formula, space group, case, experiment, method, result
trigonal CsMoSO6, "P312, No. 149", -, -, DFT-LDA, magnetic moment 0.02 μB/atom
NaCl-type LaS, -, -, bulk modulus 83 GPa (fcc), GGA-PBEsol, bulk modulus 90 GPa
tetragonal Li2MgSnS4, "I-4, No. 82", on the lattice of Li2MgGeS4, -, HSE06 hybrid DFT, mean distance to the nearest neighbour 2.371 Å; mean distance from the Sn site to its 4 nearest neighbours 2.379 Å
Fe7Sn, I4/mmm, on the lattice of Fe7Ge, -, MS0, density of states within about 0.2 eV of the Fermi level 0.554 states/eV per atom; spin polarisation near the Fermi level -11.93 %; largest spin moment on one atom 2.673 μB
tetragonal RuAl2B2, "P4/mbm, No. 127", -, -, SevenNet-0 (machine-learned potential), volume 10.3 Å³/atom
cubic Sr2ScCuO6, "Fm-3m, No. 225", -, -, MACE-MPA-0 (machine-learned potential), bulk modulus 126 GPa
rhombohedral Hf2Zr2TiSe10, "R3m, No. 160", -, -, vdW-DF, density of states within about 0.4 eV of the Fermi level 0.472 states/eV per atom
Rh2Ni, P-3m1, -, -, GGA-PBEsol, lowest optical phonon at the zone centre (negative if imaginary) 117.0 cm⁻¹
rhombohedral Ge2Bi2S2Te3, "R3m, No. 160", +1.6% biaxial strain in the (0001) plane, -, DFT-LDA, calculated smallest direct gap 0.443 eV
cubic CoAg3, "Pm-3m, No. 221", -, -, EAM (force field), volume 15.6 Å³/atom
monoclinic SbAl7P2As6, "Pm, No. 6", -, -, HSE06 hybrid DFT, volume 23.0 Å³/atom
Rb2HgSe2, C2/m, on the lattice of Cs2HgSe2, -, HSE06 hybrid DFT, electron effective mass 0.35 m_e